Simulation summary

compound; symmetry; theory; result
Al4B4N7Sb; Pmm2; r2SCAN+rVV10; electronic density of states near the Fermi level (within about 0.4 eV) 0.060 states/eV per atom
orthorhombic InB2AlP4; Amm2; r2SCAN meta-GGA; effective mass of electrons 0.50 mₑ